DFT results

We ran r²SCAN+rVV10 shifted to the HSE06 gap on potassium hexachlorohafnate (P21/c) and found that its RI (long-wavelength limit) is 1.74, its high-frequency dielectric constant is 3.03, its refractive index n (λ = 589 nm) is 1.77, its long-wavelength birefringence is 0.005, its birefringence (λ = 589 nm) is 0.006 and its V-number is 34.